Compound & Space group & Case & Functional & Mean density of states in a window of roughly ±0.4 eV centred on EF [states/eV per atom] \\
\hline
Pd3Al & P4/mbm & neutral Al-on-Pd antisite (12-fold site), 32-atom cell & DFT-PBEsol & 0.437 \\